Calculated properties

W₂In₂BC [Amm2, No. 38]; DFT-PBEsol; lattice constant a: 2.980 Å; lattice constant b: 3.020 Å; lattice constant c: 19.35 Å; density: 11.83 g/cm³; mean distance to the nearest neighbour: 2.333 Å